First-principles data

LAK on r2SCAN geometries run on low-density amorphous structure of InGaZnO4 at 5.24 grams per cubic centimetre, Zn atom (bonded to 3 O; 3.51 Å from the defect) at an O vacancy (charge 0; the missing O was bonded to 2 Ga and 1 Zn; nearest metals Ga at 1.6 Å, Ga at 1.7 Å, Zn at 2.6 Å, Ga at 3.3 Å and Zn at 3.5 Å) (remark: such values missed their lab check; a learned potential made the glass) finished: ⁶⁷Zn quadrupole coupling C_Q (eQV_zz/h) = 54.2 MHz